Calculated properties

| Formula | Case | Method | Remark | Result |
|---|---|---|---|---|
| metal–insulator–metal stack of o-Hf0.5Zr0.5O2 and two W(001) contacts, enriched in oxygen by 6.0 atoms per nm² | O atom (bonded to 2 W at 2.03 to 2.45 Å and 2 Hf at 2.12 to 2.35 Å; 2.4 Å from the defect's centre; 1.7 Å into the orthorhombic Hf0.5Zr0.5O2 from the electrode's outer plane that the polarization points away from) at interstitial H (0.9 Å outside the electrode's outer plane that the polarization points away from) in a stack | PBEsol ΔSCF on r²SCAN geometries | atoms' shifts narrowly missed their lab check; one small model of the interface; the stack has a lower, rebuilt form; the oxide's binding energies are probably too high | core-level O 1s binding energy (from the Fermi level, calibrated to one measured line) 530.29 eV |
| α-cristobalite SiO2(101) with 4.9 single silanols per nm² | O atom (in C4H10AlO3; bonded to O and C) of the adsorbed product of the step O-AlEt2* + O3 → O-AlEt(OOOEt)* (earlier: AlEt3 monomer binds at O-H and loses Et as C2H6), coverage 0.61 per nm² | r²SCAN ΔSCF on r²SCAN+rVV10 geometries | its lab check passed, but had no case like this; the product may have lower forms | core-level O 1s binding energy (from the vacuum level of the adsorbate-free surface, calibrated to one measured line) 538.75 eV; core-level O 1s binding-energy shift (relative to the substrate's own line) 0.77 eV; initial-state part of the O 1s shift (relative to the substrate's own line) 1.17 eV; final-state (screening) part of the O 1s shift (relative to the substrate's own line) -0.40 eV |
| zinc-blende ZnS(110), with one H2S for each top Zn, a third of them split into SH and H | O atom (in HO2; bonded to H and O; donating an H bond to S) of reacted O3 (split into HO2 (with H from the slab, on S) and HOS (with SH from the slab, on Zn)), coverage 0.82 per nm² | r²SCAN ΔSCF on r²SCAN+rVV10 geometries | its lab check passed, but had no case like this; the surface is metastable, as it has a lower form; other products may be lower; less sure, as electrons probably drifted into a level that the hole pulls down | core-level O 1s binding energy (from the vacuum level of the adsorbate-free surface, calibrated to one measured line) 537.92 eV |
| a-InGaZnO4 (6.9 OH/nm²) | O atom (in C4H11O3Si; bonded to C and Si; accepting an H bond from O) of the adsorbed product of the step O-Si(OEt)3* + H2O → O-Si(OH)(OEt)2* + EtOH (earlier: Si(OEt)4 binds at O-H and loses OEt as EtOH), surface concentration Γ = 0.86 nm⁻² | PBEsol ΔSCF on r²SCAN+rVV10 geometries | its lab check passed, but had no case like this; one small patch, and a learned potential made the glass; the surface is metastable, as it has a lower form; the product may have lower forms | core-level O 1s binding energy (from the vacuum level of the adsorbate-free surface, calibrated to one measured line) 536.82 eV; core-level O 1s binding-energy shift (relative to the substrate's own line) 2.17 eV |
| adsorbate-free Pt(111) | O atom (in CO; bonded to C) of reacted Mo(CO)6 (split into C5MoO5 (on Pt) and CO (on Pt)), surface concentration Γ = 0.94 nm⁻² | RPBE ΔSCF on r²SCAN+rVV10 geometries | its lab check passed, but had no case like this; other products may be lower | core-level O 1s binding energy (from the Fermi level, calibrated to one measured line) 532.50 eV |
| Si(100)-(2×1):H with H–Si–Si–H dimers | O atom (bonded to Mo, and to Si of the surface) of intact adsorbed MoOCl4, surface concentration Γ = 0.85 nm⁻² | PBEsol ΔSCF on r²SCAN+rVV10 geometries | its lab check passed, but had no case like this; partly dissociated, with a bond stretched by over 18%; at best metastable, as a reacted form is lower; a bond of the surface opens | core-level O 1s binding energy (from the vacuum level of the adsorbate-free surface, calibrated to one measured line) 535.77 eV |
| clean monoclinic HfO2(-111) surface | surface O atom (bonded to W of the adsorbate; 2.7 Å above the adsorbate-free surface's top heavy atom) beside the adsorbed product of the step WF5* → WF4* + F* (earlier: WF6 dissociates at its bond to F), surface concentration Γ = 0.76 nm⁻² | PBEsol ΔSCF on r²SCAN+rVV10 geometries | its lab check passed, but had no case like this; the product may have lower forms; less sure, as electrons probably drifted into a level that the hole pulls down | core-level O 1s binding energy (from the vacuum level of the adsorbate-free surface, calibrated to one measured line) 536.79 eV; core-level O 1s binding-energy shift (relative to the substrate's own line) 1.14 eV |
| amorphous Al2O3 with 7.2 F per nm² | O atom (bonded to C and Al, and to Al of the surface) of intact adsorbed AlMe2(OiPr), coverage 0.90 per nm² | HSE06 ΔSCF on r²SCAN+rVV10 geometries | its lab check passed, but had no case like this; one small patch, and a learned potential made the glass; the surface is metastable, as it has a lower form; a bond of the surface opens | core-level O 1s binding energy (from the vacuum level of the adsorbate-free surface, calibrated to one measured line) 538.42 eV; core-level O 1s binding-energy shift (relative to the substrate's own line) 0.70 eV |
| clean GaN(10-10) slab | O atom (in C4H10AlO; bonded to C and Al, and to Ga of the surface) of reacted AlMe2(OiPr) (split into C4H10AlO (on Ga and N) and CH3 (on Ga)), surface concentration Γ = 1.01 nm⁻² | HSE06 ΔSCF on r²SCAN+rVV10 geometries | its lab check passed, but had no case like this; other products may be lower | core-level O 1s binding energy (from the vacuum level of the adsorbate-free surface, calibrated to one measured line) 536.92 eV |
| bare anatase-phase TiO2 (101) substrate | surface O atom (bonded to 2 Ti, and to Mg of the adsorbate; level with the adsorbate-free surface's top heavy atom; one of 2 alike) beside intact adsorbed MgCp2, surface concentration Γ = 0.86 nm⁻² | r²SCAN ΔSCF on r²SCAN+rVV10 geometries | its lab check passed, but had no case like this; partly dissociated, with a bond stretched by over 18% | core-level O 1s binding energy (from the vacuum level of the adsorbate-free surface, calibrated to one measured line) 535.56 eV; core-level O 1s binding-energy shift (relative to the substrate's own line) -0.02 eV; initial-state part of the O 1s shift (relative to the substrate's own line) -0.23 eV; final-state (screening) part of the O 1s shift (relative to the substrate's own line) 0.21 eV |
| adsorbate-free Ru(0001) | O atom (bonded to C; one of 3 alike) of intact adsorbed Cr(CO)6, surface concentration Γ = 0.99 nm⁻² | PBEsol ΔSCF on r²SCAN+rVV10 geometries | its lab check passed, but had no case like this; at best metastable, as a reacted form is lower; a charge-transfer final state, so the main line may lie higher | core-level O 1s binding energy (from the Fermi level, calibrated to one measured line) 532.78 eV |
| hydroxylated (-111) surface of monoclinic ZrO2 with 4.5 bridging OH groups per nm² | surface O atom (bonded to 3 Zr, and to Zr of the adsorbate; 0.9 Å below the adsorbate-free surface's top heavy atom) beside the adsorbed product of the step O-H* + O-Zr(C5H5)(NMe2)2* → (O)2Zr(C5H5)(NMe2)* + HNMe2 (earlier: ZrCp(NMe2)3 binds at O-H and loses NMe2 as HNMe2), surface concentration Γ = 0.75 nm⁻² | r²SCAN ΔSCF on r²SCAN+rVV10 geometries | its lab check passed, but had no case like this; the product may have lower forms | core-level O 1s binding energy (from the vacuum level of the adsorbate-free surface, calibrated to one measured line) 534.36 eV; core-level O 1s binding-energy shift (relative to the substrate's own line) -0.30 eV; initial-state part of the O 1s shift (relative to the substrate's own line) -0.15 eV; final-state (screening) part of the O 1s shift (relative to the substrate's own line) -0.15 eV |
| bare (001) surface of C54-TiSi2 | O atom (bonded to 2 Si and Ti of the surface) of reacted SO2 (split into 2 × O (on Si and Ti) and S (on Si and Ti)), surface concentration Γ = 0.64 nm⁻² | PBEsol ΔSCF on r²SCAN+rVV10 geometries | its lab check passed, but had no case like this; the thin slab distorts; the surface is metastable, as it has a lower form; other products may be lower | core-level O 1s binding energy (from the Fermi level, calibrated to one measured line) 531.44 eV |
| amorphous Al2O3 MIM capacitor with Pt(111) electrodes | mean line of the regular O atoms 3 to 5.5 Å from the metal in the amorphous Al2O3 in a stack | r²SCAN ΔSCF | one small model of the interface; the oxide's binding energies are probably too high | core-level O 1s binding energy (from the Fermi level, calibrated to one measured line) 530.58 eV |
| AlN(10-10) with coadsorbed OH and H, one on each first-layer Al and N atom, respectively | surface O atom (bonded to H and Al, and to Hf of the adsorbate; donating an H bond to O; 0.1 Å above the adsorbate-free surface's top heavy atom) beside intact adsorbed Hf(NMe2)4, surface concentration Γ = 1.08 nm⁻² | PBEsol ΔSCF on r²SCAN+rVV10 geometries | its lab check passed, but had no case like this; the surface is metastable, as it has a lower form; at best metastable, as a reacted form is lower | core-level O 1s binding energy (from the vacuum level of the adsorbate-free surface, calibrated to one measured line) 536.21 eV |
| pristine (010) facet of β-phase Ga2O3 | surface O atom (bonded to Ga, and to Ta of the adsorbate; 1.0 Å above the adsorbate-free surface's top heavy atom) beside reacted TaCl5 (split into Cl4Ta (on Ga and O) and Cl (on Ga)), surface concentration Γ = 0.73 nm⁻² | HSE06 ΔSCF on r²SCAN+rVV10 geometries | its lab check passed, but had no case like this; the surface is metastable, as it has a lower form; other products may be lower | core-level O 1s binding energy (from the vacuum level of the adsorbate-free surface, calibrated to one measured line) 537.25 eV; core-level O 1s binding-energy shift (relative to the substrate's own line) 0.96 eV |